r²SCAN+rVV10 run on WTaSe₄ (space group P-6m2, hexagonal) finished: states at the Fermi level = 0.25 per eV per atom
DFT-r2SCAN run on Mn₂₃Ho₆ (space group Fm-3m, cubic) finished: states at the Fermi level = 0.43 per eV per atom
DFT-r2SCAN run on ScZrCo (space group Cm) finished: states at the Fermi level = 0.86 per eV per atom
DFT-r2SCAN run on FeMnNpU (space group F-43m, cubic) finished: states at the Fermi level = 1.08 per eV per atom
DFT-r2SCAN run on Al₁₁CrCa (space group C2/m, monoclinic) finished: states at the Fermi level = 0.37 per eV per atom
DFT-r2SCAN run on PdTi₈Si₂Sb₄ (space group I-42m, tetragonal) finished: states at the Fermi level = 0.79 per eV per atom
DFT-r2SCAN run on Sn₂Rh₃Mg₂ (space group R3m, rhombohedral) finished: states at the Fermi level = 0.54 per eV per atom
DFT-r2SCAN run on YTi2Ga2 (space group I4/mmm) finished: states at the Fermi level = 0.76 per eV per atom
DFT-r2SCAN run on NiGd (space group Cmcm, orthorhombic) finished: states at the Fermi level = 0.69 per eV per atom
DFT-r2SCAN run on Ru₆Nb₅Ta (space group Cmmm, orthorhombic) finished: states at the Fermi level = 0.88 per eV per atom
DFT-r2SCAN run on Be₂UBa₂P₄ (space group C2/m, monoclinic) finished: states at the Fermi level = 0.16 per eV per atom
r²SCAN+U+rVV10 run on V₃Hg₂Br₈ (space group C2/m, monoclinic) finished: states at the Fermi level = 0.33 per eV per atom
DFT-r2SCAN run on Rh₆ZrMg₅ (space group Cmmm, orthorhombic) finished: states at the Fermi level = 0.39 per eV per atom
DFT-r2SCAN run on Hg₄K₃ (space group Immm, orthorhombic) finished: states at the Fermi level = 0.50 per eV per atom
r²SCAN+rVV10 run on SiBiP (space group Cc, monoclinic) finished: states at the Fermi level = 0.14 per eV per atom
DFT-r2SCAN run on InCuNb₂ (space group P4/mmm, tetragonal) finished: states at the Fermi level = 0.81 per eV per atom